Simulation summary

Calculations on In3Al2P3As2 [R3m] with LDA (remark: doubtful: it includes the strain energy of another functional's geometry) yield a formation enthalpy of -0.32 eV atom⁻¹.